* reaction intermediate of BBr3 + TiCl4 → BBr2Cl + TiBrCl3 (ligand exchange, gas phase), singlet state, after bond formation but before bond cleavage: ωB97X-D3(BJ) separation of the titanium and bromine atoms between which the reaction forms a bond 2.70 angstrom, Mayer bond order of the Ti–Br bond formed in the reaction 0.50